An O atom (bonded to 2 In and 1 Zn; to 3 In and 1 Zn without the defect; 3.89 Å from the defect) at an O vacancy (charge +2; the missing O was bonded to 2 In, 1 Ga and 1 Zn; nearest metals Ga at 2.0 Å, Zn at 2.0 Å, In at 2.2 Å, In at 2.7 Å and In at 2.8 Å) in low-density a-InGaZnO₄ (ρ = 5.53 g/cm³) was studied in DFT (r2SCAN) (remark: such values missed their lab check; a learned potential made the glass; the sign means little, as η is near 1), where its ¹⁷O quadrupole coupling constant (C_Q) equals -3.44 MHz and its EFG asymmetry parameter η equals 0.94. HCl adsorbed on an amorphous SiO₂ surface carrying 4.1 F per nm² (molecular adsorption, coverage 0.69 nm⁻²) was studied in r²SCAN+rVV10 (remark: one small patch, and a learned potential made the glass; the surface is metastable, as it has a lower form), where its closest H···F hydrogen-bonding contact, adsorbate Cl-H as donor equals 2.16 Å and its largest change in Cl-H bond length on adsorption equals 0.006 Å. Within ωB97M-V/C-PCM//B3LYP-D4, the aqueous cleavage of the Si-N bond of Si(NHSiH3)3-NH2 (a cluster model of silicon nitride) by H3PO4 with H3O⁺ (3 further explicit waters, etchant at 1 mol/L, its parts already together, associative path) (remark: this method missed its lab check; ωB97M-V's Si-N barriers are far below those from measured etch rates) is found to have a maximum Gibbs energy rise from the reactants or any minimum to a later transition state at 25 °C of 10.3 kJ/mol and a log10 of the Eyring rate constant per bond (s⁻¹) at 25 °C and 1 M preassociated etchant of 11.0. Within transition-state theory on ωB97M-V//r²SCAN+rVV10, the reaction GeH4(g) + H* → GeH3* + H2(g) (exchange with a surface group; the molecule's Ge atom gives one of its own H atoms to the leaving group, and takes the surface's) at a surface Si atom on hydrogen-passivated silicon (001) surface with 2×1 periodicity (2.36 nm² simulation cell) (remark: not checked against measurements) is found to have a log10 of the rate in s⁻¹ per unoccupied site for gas-phase reactant at 1 Torr crossing the barrier at 400 °C of -10.1, a log10 of the rate in s⁻¹ per unoccupied site for gas-phase reactant at 1 Torr crossing the barrier at 600 °C of -6.6, a log10 of the rate in s⁻¹ per unoccupied site for gas-phase reactant at 1 Torr crossing the barrier at 800 °C of -4.3, a log10 of the rate in s⁻¹ per unoccupied site for gas-phase reactant at 1 Torr crossing the barrier at 1000 °C of -2.8, a common logarithm of the rate constant in s⁻¹ for the adsorbed reactant to cross the barrier at 400 °C of -2.8 and a common logarithm of the rate constant in s⁻¹ for the adsorbed reactant to cross the barrier at 600 °C of 1.0. H at the symmetric (10-13)[1-210] tilt GB in Ru (hcp) (at interstitial sites, 2.25 atoms nm⁻² of solute) was studied in LAK + Landauer transport (remark: the same calculation in r2SCAN missed its lab check on pure metals' clean boundaries; may not be converged), where its change in specific resistance relative to the clean grain boundary equals 0.011 fΩ m², its area-specific resistance equals 0.330 fΩ m², its mean electron reflection probability equals 36.8 % and its areal Landauer conductance equals 1.115 ×10¹⁵ S/m². monoclinic HfO₂(-111) bearing 2.3 terminal and 2.3 bridging OH groups per nm², after uptake of 6.1 HCl per nm² (in-plane supercell area: 1.31 nm2) was studied in r²SCAN+rVV10 (remark: from a provisional projection), where its ⟨ICOHP⟩ of intact O–Hf back bonds, before modification, surface O sites taking up 1 added H equals -4.60 eV and its mean ICOHP of the intact O–Hf back bonds after modification, for surface O bonded to 1 added H equals -3.29 eV.